gaseous PtBr4, name: platinum tetrabromide
functional: r²SCAN-D4//ωB97X-D3(BJ)
remark: not checked against measurements
vertical electron detachment energy of the anion: 4.41 eV

amorphous In-Ga-Zn-O (In:Ga:Zn = 1:1:2), In atom (bonded to 5 O; 3.95 Å from the defect) at interstitial H (charge -1; as a hydroxyl; nearest metals Zn at 2.3 Å, Zn at 2.4 Å, In at 2.5 Å, Ga at 2.6 Å and Ga at 2.8 Å)
functional: LAK on r²SCAN geometries
remark: such values missed their lab check, which had only other elements; a learned potential made the glass; it may ionize in a larger cell; metals trap two of the electrons, and in HSE06 such forms are almost never as stable as charge +1; the sign means little, as η is near 1
C_Q (e²qQ/h) of ¹¹⁵In: -134 MHz

solid Zn2(C8H18NO)2(Et)2 (C8H18NO has SMILES CC(CN(C)C)C(C)(C)[O-]), molecular crystal, space group P21/c, 2 formula units per primitive cell
functional: rev-vdW-DF2
remark: this method missed its lab check on differences between like compounds; melting and decomposition are ignored; this method overstates metal-organics' vapor pressures, on average over tenfold; this functional's sublimation energies depend on the pseudopotentials
log10(p_vap/Pa) at 25 °C: -5.7
log10(p_vap/Pa) at 125 °C: 0.3
log10(p_vap/Pa) at 175 °C: 2.2
log10(p_vap/Pa) at 225 °C: 3.8
sublimation temperature at 1 Torr vapor pressure: 445 K

gas-phase dissociative ionization e⁻ + InEt2(hmds) → InEt(hmds) + C2H5⁺ + 2 e⁻, hmds: bis(trimethylsilyl)amido
functional: PBE0-D3(BJ)//ωB97X-D3(BJ)
remark: not checked against measurements
thermochemical threshold at 0 K: 10.51 eV

amorphous gallium zinc oxide with an atomic Ga:Zn ratio of 1:2, O atom (bonded to 3 Ga and 1 Zn; 2.56 Å from the defect) at an O vacancy holding two H (charge +2; as one H on metal and a hydroxyl; the missing O was bonded to 2 Ga and 1 Zn; nearest metals Ga at 1.8 Å, Ga at 1.9 Å, Zn at 2.3 Å, Zn at 2.7 Å and Zn at 3.6 Å)
functional: HSE06 on r²SCAN geometries
remark: such values missed their lab check; a learned potential made the glass
¹⁷O NMR quadrupolar coupling parameter C_Q: -2.88 MHz

Al(CH3CH(CH2)CH3)3 adsorbed on Al/Ni-terminated NiAl(110) precovered with 7.3 CO per nm², supercell area of 1.64 nm²
functional: RPBE//rev-vdW-DF2
remark: a rough estimate, and no saddle
energy for the molecule to squeeze through the adlayer, with the gas-phase molecule as zero: 2.57 eV

MnP-type PtGe (space group Pnma), r2SCAN structure, axes b < a < c
functional: r²SCAN + Boltzmann transport with a constant relaxation time
remark: this method missed its lab check on Hall coefficients for a constant mean free path; the mean Hall coefficient's sign depends on the scattering that is assumed
ordinary Hall coefficient for B ∥ a and ωcτ ≪ 1 at 295 K (RH < 0 for electrons): 1.12 ×10⁻¹⁰ m³/C
weak-field ordinary Hall coefficient at 295 K with the magnetic field along the b axis: -2.73 ×10⁻¹⁰ m³/C
low-field ordinary Hall coefficient RH at 295 K for B ∥ c: 3.01 ×10⁻¹⁰ m³/C
ordinary RH at 295 K (low-field limit, directional average, negative if electron-like): 0.464 ×10⁻¹⁰ m³/C

gas-phase reaction Si(allyl)Cl3 → SiCl3 + allyl
functional: a collision-limit estimate on ωB97M-V//PBE0-D3(BJ)
remark: not checked against measurements
upper bound on log10(k∞/s⁻¹) at 200 °C: -17.4
upper bound on log10(k∞/s⁻¹) at 300 °C: -11.0
upper bound on log10(k∞/s⁻¹) at 400 °C: -6.6

Sc-substituted GaN in the rocksalt structure (Sc cation-site fraction 33.3%), no applied stress, one SQS realization with cell contents Ga32Sc16N48
functional: r²SCAN+rVV10
remark: this method missed its lab check
energy above the wurtzite phase: 352.8 meV per formula unit

V_O+H complex in a-InGaO with In:Ga = 3:1
functional: HISS
remark: a learned potential made the glass; not checked against measurements; in r2SCAN it would probably ionise first at some sites
standard deviation over sites of the lowest single-hop barrier, charge +1, from H on metal to a hydroxyl: 0.42 eV
site-to-site standard deviation of the lowest H hopping barrier, metal-to-metal hops, q = +1: 0.57 eV

aqueous-phase deprotonation step [Si(C3H2O4)(C3H3O4)(OH)(H2O)2] → [Si(C3H2O4)2(OH)(H2O)]⁻ + H2O + H⁺, ligand, in any protonation state: malonate
functional: r²SCAN-D4/SMD//B3LYP-D4 with no outer waters and a literature proton hydration energy
remark: the same calculation in ωB97M-V/SMD missed its lab check; the method's mean absolute error on like measurements is 4.0 log units
negative base-10 logarithm of the acid dissociation constant at 25 °C: -5.9

reaction Mo((CH3)3CN)* → Mo(CH3C(CH2)(CH3)N)* + H* on Mo(111)
functional: harmonic transition-state theory on rev-vdW-DF2
remark: this method missed its lab check on barriers
log10 of the forward rate constant in s⁻¹ at 200 °C: 5.7
log10 of the forward rate constant in s⁻¹ at 300 °C: 6.9
log10 of the forward rate constant in s⁻¹ at 400 °C: 7.8
lg(k_rev/s⁻¹) at 300 °C, site-normalised, unit coverages: 5.1